First-principles data

BaSi2 in P6/mmm; TM; calculated energy band gap 0.00 eV; vs experimental value: BaSi2 (phase not stated): band gap = 1.3 eV (approximate value)